Crystal; Symmetry; System; Method; Result
O1 Ti6; P-31m, No. 162; biaxial ε_∥ = -1.2%, (11-20) plane; GFN1-xTB (tight binding); "energy relative to the unstrained cell 2.438 meV/atom; mean in-plane stress, positive in tension -2.979 GPa"
Cs1 O2 Sm1; R-3m, No. 166; in the RbSmO2 lattice; HSE; largest spin moment on one atom 4.998 μB